formula  system  method  normal traction at 0% strain [GPa]  normal traction at 3% strain [GPa]  normal traction at 6% strain [GPa]  normal traction at 9% strain [GPa]  normal traction at 12% strain [GPa]  normal traction at 13.5% strain [GPa]
Si substituting for Mo at the Σ3 (111)[1-10] symmetric tilt grain boundary in bcc Mo  one Si atom per 0.17 nm² of boundary, pulled along its normal at 0 K with the lateral lattice held, 30-site bicrystal 4.5 Å across at its narrowest with boundaries 14 Å apart, strain counted from the clean bicrystal's length, tension positive  DFT-PBEsol  4.9  13.3  20.3  25.9  30.1  31.1